First-principles data

[HISS] •Ge≡Ge3 defect near the HfO2/Ge(001) interface, 0.7 Å into the Ge from interface 2, the lower (001) face of Ge against HfO2, total charge +1, reaction: Ge-H + H on an anion → bare Ge + H2 (remark: one path at one site in one model; the end was held apart, and is no minimum; the H2 is bound to the site; not checked against measurements): energy of the final state relative to the neutral dangling bond alone, H2 in the gas and a hole at the valence edge of Ge = 0.06 eV